First-principles data

We ran r2SCAN+U on Ba₄Mn₃O₁₀ (Cmce, orthorhombic) and found that its bulk modulus B is 111 GPa.

We ran DFT-HSE06 on rutile-type cobalt(II) fluoride and found that its calculated VBM–CBM gap is 5.03 eV.